First-principles data

| Compound | Space group | System | Functional | Remark | Result | experiment |
|---|---|---|---|---|---|---|
| TaMoN | No. 129 | neutral vacant N site (Va$_{\mathrm{N}}$), in the nitrogen-rich limit | r2SCAN | - | defect formation energy 3.36 eV | - |
| BaSr$_{2}$F$_{6}$ | No. 139 | Li replacing Sr (Li$_{\mathrm{Sr}}$) | r²SCAN with HSE06 band edges | further charges may be stable | zero phonon line (electron capture at charge 0) 5.91 eV; relaxation energy (electron capture at charge 0) 2.88 eV; mean phonon energy (electron capture at charge 0) 44 meV; lower bound on the Huang Rhys factor (electron capture at charge 0) 64.8; classical barrier to nonradiative capture (electron capture at charge 0) 0.80 eV; emission peak if radiative (electron capture at charge 0) 3.03 eV | - |
| AgAl$_{3}$As$_{2}$Te$_{2}$ | No. 115 | H interstitial (H$_{\mathrm{i}}$) | HSE06 | further charges may be stable | transition level above valence band (+1/-1) 0.37 eV; transition level below conduction band (+1/-1) 1.16 eV | - |
| ZnGaAlO4 | Imma | O vacancy, site 8i at 0.23 0.25 0.02 | HSE06 | further charges may be stable | transition level above valence band (+2/0) 2.94 eV; transition level below conduction band (+2/0) 2.16 eV | - |
| tilasite (CaMg(AsO$_{4}$)F) | - | (100) surface plane, top layer O, then O and CaMgAsF, from the bulk band edges | r2SCAN | - | ionization energy 7.85 eV | - |
| PZT 50/50 | No. 160 | N replacing O (N$_{\mathrm{O}}$), 9b lattice site, (x, y, z) = (0.18, 0.82, 0.8), growth limit where this defect forms most easily | r²SCAN with HSE06 band edges | - | formation energy with Fermi level in mid gap 2.68 eV | - |
| Y$_{4}$Hf$_{3}$O$_{12}$ | No. 2 | Hf antisite on the Y site (Hf$_{\mathrm{Y}}$), atomic position 2i: 0.11, 0.13, 0.4 | r²SCAN with HSE06 band edges | - | unpaired electrons (charge +1) 0.00; unpaired electrons (charge 0) 1; unpaired electrons (charge -1) 0.00 | - |
| Ba2ZnSi2O7 | C2/c | (110) surface, ending in O over O and Si, from the bulk band edges | HSE06 | - | electron affinity 1.66 eV | - |
| hexagonal diamond silicon | No. 194 | substitutional B atom (B$_{\mathrm{Si}}$) | r²SCAN with HSE06 band edges | - | transition level above valence band (0/-1) 0.04 eV; transition level below conduction band (0/-1) 0.93 eV | Si (Fd-3m): defect level above the valence band 0.045 eV (for B, shallow acceptor); Si (diamond, Fd-3m): defect level above the valence band 0.045 eV (for B, acceptor) |
| Bi$_{12}$SnO$_{20}$ | No. 197 | (310) surface plane, top layer Bi (out of Bi$_{2}$O$_{4}$), then half a layer of O, O, 2 O, half a layer of O, BiO$_{4}$ (out of Bi$_{2}$O$_{4}$) and Bi$_{2}$O | r2SCAN | - | outer atoms move out from slab middle (Bi) -0.14 Å | - |
| Zr2N2Se | P63/mmc | (10-10) surface, ending in half a plane of Se over ZrN | r2SCAN | - | outer atoms move out from slab middle (Se) 0.17 Å | - |
| α-quartz silica | No. 154 | C replacing O paired with C replacing O (C$_{\mathrm{O}}$–C$_{\mathrm{O}}$) | r2SCAN | C_O–C_O(-2) has rearranged away from the named sites | binding energy (positive if they attract) (C_O(-1) + C_O(-1) → C_O–C_O(-2)) 1.43 eV | - |